{"compound": "elemental silicon", "space_group": "Fd-3m", "system": "ordered alloy with As substituting for 1 of 32 Si atoms, charge-neutral Si31As cell with I-43m symmetry, under [111] uniaxial tensile stress, remaining stresses zero", "method": "DFT (r2SCAN)", "remark": "run without spin, though a magnetic state lies lower at the highest stress", "distance between the Si-As neighbours that the load stretches most (at 12.5% tensile strain) [Å]": 2.843, "distance between the Si-As neighbours that the load stretches most (at 15% tensile strain) [Å]": 3.074, "distance between the Si-As neighbours that the load stretches most (at 17.5% tensile strain) [Å]": 3.368, "distance between the Si-As neighbours that the load stretches most (at 18.2% tensile strain) [Å]": 3.447, "distance between the Si-As neighbours that the load stretches most (at 18.8% tensile strain) [Å]": 3.537, "distance between the Si-As neighbours that the load stretches most (at 19.4% tensile strain) [Å]": 3.602}